DFT results

crystal	case	method	remark	non-dissociative adsorption energy (negative if bound) [eV]
a-SiO2 (4.1 OH/nm²)	bis(cyclopentadienyl)dihydridomolybdenum adsorbed on a full inhibitor layer of (dimethylamino)trimethylsilane (bound by SiMe3(NMe2) + H* → SiC3H9* + C2H7N; 2.8 per nm²), 1.45 nm² supercell	optB88-vdW//r²SCAN+rVV10	not checked against measurements; one patch of a glass that a learned potential made; the slab has a lower form	-0.79
clean tungsten (110) surface	MoOCl4 adsorbed on a full inhibitor layer of butylphosphonic acid (bound by BuPO3H2 → PC4H10O3* + ½ H2; 5.4 per nm²), 1.48 nm² supercell	r²SCAN+rVV10	not checked against measurements; the adsorbed precursor is ionized, so this holds only at about one per cell	-2.44
a-Si3N4 with an areal density of 4.3 per nm² for NH2 and 4.3 per nm² for NH	tris(acetylacetonato)ruthenium adsorbed on a full inhibitor layer of acetic acid (bound by AcOH + NH2* → C2H3O2* + NH3; 4.3 per nm²), 1.16 nm² supercell	HSE06-D3(BJ)//r²SCAN+rVV10	not checked against measurements; crowded by its periodic images; one patch of a glass that a learned potential made; the slab has a lower form	-1.04
bare Ru(10-10)	(dimethylamino)trimethylsilane adsorbed, 0.92 nm² cell	RPBE//r²SCAN+rVV10	not checked against measurements; its electronic state is in doubt; r2SCAN+rVV10's magnetism here may be an artefact	0.16